| formula | space group | case | method | remark | substitution energy [eV] |
|---|---|---|---|---|---|
| ordered Ge₁.₅Si₁.₅N₄ | R3 | Ga replacing Ge, 1 in 6 | N12 | doubtful: it includes the strain energy of another functional's geometry | 0.9 |